We ran DFT-PBEsol on CeSi2 (cerium disilicide) (I4_1/amd) and found that its V/N is 19.2 Å³ per atom.